{"compound": "bare rutile TiO2(110)", "system": "surface Ti atom (bonded to 5 O, and to N of the adsorbate; 1.0 Å below the adsorbate-free surface's top heavy atom) beside the adsorbed product of the step NH3 → NH2* + H* (NH3 dissociates at a bond to H), coverage 0.87 per nm²", "method": "r²SCAN ΔSCF on r²SCAN+rVV10 geometries", "remark": "the product may have lower forms; less sure for a transition metal in a compound", "initial-state component of the Ti 2p3/2 binding energy shift with respect to the substrate line [eV]": -0.08}
{"compound": "reaction Ru(C6H6)(chd)* → Ru(chd)* + C6H6* on Al-terminated RuAl(100) precovered with 1.2 chd per nm²", "system": "1.61 nm² cell, chd: 1,3-cyclohexadiene", "method": "harmonic transition-state theory on rev-vdW-DF2", "remark": "this method missed its lab check on clean surfaces' barriers; DFT didn't follow the whole path; may be too fast, as any rise to the separated fragments isn't counted", "200 °C forward rate constant, log10(k/s⁻¹)": -2.2, "300 °C forward rate constant, log10(k/s⁻¹)": 0.2, "400 °C forward rate constant, log10(k/s⁻¹)": 1.9, "log10 of the probability of reaction per impinging gas molecule at 300 °C, provided the layer does not block it": -10.6}
{"compound": "Si0.5Ge0.5(100)-(2×1):H (one H per dimer atom)", "system": "etch step Cl2(g) → Cl (on a further Ge) + Cl (on a further Si), with the surface's Ge-Si parted (the first reaction of Cl2 near the Si-Ge dimer bond of (*GeH)(*Si)2SiH), at a site with one Si that starts bonded to H at 1.49, Si at 2.35, Si at 2.36 and Ge at 2.46 Å, 1.22 nm² cell", "method": "transition-state theory on r²SCAN+rVV10", "remark": "this method missed its lab check on barriers; a lower path may exist; another bond may react more easily; one random arrangement of the alloy", "log₁₀[r(1 Torr, 25 °C)/s⁻¹] for reaction from the gas phase (r per free site)": 0.7, "log₁₀[r(1 Torr, 250 °C)/s⁻¹] for reaction from the gas phase (r per free site)": 1.4, "log₁₀[r(1 Torr, 600 °C)/s⁻¹] for reaction from the gas phase (r per free site)": 1.9, "common logarithm of the rate coefficient in s⁻¹ for crossing the barrier from the adsorbed state at 25 °C": 6.7, "common logarithm of the rate coefficient in s⁻¹ for crossing the barrier from the adsorbed state at 250 °C": 8.8, "common logarithm of the rate coefficient in s⁻¹ for crossing the barrier from the adsorbed state at 600 °C": 10.0}
{"compound": "bare (111)-oriented aluminum surface", "system": "ordered monolayer of the sulfonic acid C4H10O3S (R-SO3H → RSO3* + ½ H2, R = butyl), 4.15 × 10¹⁴ molecules/cm², 2 per cell", "method": "r²SCAN+rVV10 on rev-vdW-DF2 geometries", "remark": "not checked against measurements", "bare-surface work function Φ0 [eV]": 4.15}